Calculated properties

Crystal; Symmetry; System; Functional; Closest N-Al contact [Å]
Al; Fm3̄m; Ru_Al + N_i defect complex, 108-site supercell, pair distance 2.13 Å, no shared host neighbors, N coordinated to 3 Al; r²SCAN; 1.82